We ran DFT-r2SCAN on Cs<sub>2</sub>NaSbS<sub>4</sub> in I-42m and found that its electronic permittivity is 3.76.